DFT results

Task: estimate the HSE06-D3(BJ)//r²SCAN+rVV10 result for the reaction Ta(NMe2)5 → Ta(NMe2)4* + NMe2* (dissociative adsorption) on bare (0001) face of low quartz (SiO$_{2}$) terminated by siloxane groups (cell area 1.44 nm²) (remark: one edge is a state of the slab's back).
Answer: calculated electronic gap of the thin slab model with its surface states prior to the reaction step 7.71 eV, energy of the slab's highest occupied state with respect to vacuum prior to reaction -9.71 eV, position of the initial slab's lowest empty electronic state relative to E$_{vac}$ -2.00 eV and calculated transition-state bandgap of the thin slab with surface states included 4.16 eV